layered hexagonal (held flat) GaN with Ca on 16.7% of the cation sites and Hf on 16.7% of the cation sites, clamped to the wurtzite phase's (0001) plane at -2% biaxial strain, one quasi-random Ga32Ca8Hf8N48 cell; r2SCAN+rVV10; effective coordination of N atoms 3.0; mean bond distance of N to its bonded neighbours 1.907 angstrom
cobalt monosilicide (space group P213, #198), interstitial Br atom (Br_i), most stable site, Br next to 3 Co and 3 Si, host Co displaced off the lattice sites, Br taken from HBr with release of H2; RPBE on rescaled r2SCAN geometries (remark: not checked against measurements; the small cell strains the interstitial, raising its energy); heat of solution without zero-point correction 10.73 eV; impurity solution energy after r2SCAN zero-point correction 10.75 eV
the reaction CH4* → CH3* + H* on Si-terminated NbSi2(10-12) precovered with 15.6 Si per nm², 1.53 nm² cell; harmonic transition-state theory on rev-vdW-DF2 (remark: this method missed its lab check on clean surfaces' barriers; the layer has a lower arrangement that the search missed; the layer is metastable; may be too fast, as any rise to the separated fragments isn't counted); log₁₀ of the surface reaction probability per collision from the gas phase at 300 °C -16.2
adsorbed CHC(CF3)O on Ir(100); optB88-vdW//rev-vdW-DF2 (remark: the same calculation in rev-vdW-DF2 missed its lab check); E_f (vs. CH4(g), H2O(g), HF(g), H2(g)) 3.95 eV
single Sb adatom on clean ZrN(100); RPBE (remark: the same calculation in r2SCAN+rVV10 missed its lab check on barriers; the program warned about an electronic state); lowest-barrier direction's hop activation energy 0.715 eV
aq. Br2 oxidation of SiH2(GeH3)-GeH3 (Si-Ge bond, SiGe cluster model), 3 further explicit waters, etchant at 1 mol/L, one-step oxidation; ωB97M-V/C-PCM//B3LYP-D4 (remark: this method missed its lab check); complexation free energy at 25 °C (reactant complex minus separated reactants) 63.5 kJ mol⁻¹; Gibbs energy of the transition state relative to the separated reactants (Si-O forms, Ge-Br forms, Si-Ge breaks, Br-Br breaks and H transfer, 25 °C) 123.2 kJ/mol; Gibbs free energy change from the separated reactants to the product complex at 25 °C -237.5 kJ mol⁻¹
tantalum(III) nitride (space group P-62m, #189), Sn diffusing by the vacancy mechanism, on Ta's site, paired with a vacancy of Ta; r2SCAN (remark: not checked against measurements; activation energies built on it missed their lab check); Em along [001] 4.74 eV; upper limit on the migration energy for diffusion in all three dimensions 7.09 eV; E_saddle,max (solute hops) − E_min (solute–vacancy pair) 1.09 eV
zinc-blende GaP (space group F-43m), interstitial Ga, net spin 0 μB at charge +1 and 1 μB at charge 0; HSE06 (remark: one charge is never the lowest (negative U); such energies were too low in their lab check); E_abs for electron photoemission to the conduction band from q = 0 (vertical) 1.20 eV; classical (Franck-Condon) emission energy for radiative hole capture at charge 0 1.06 eV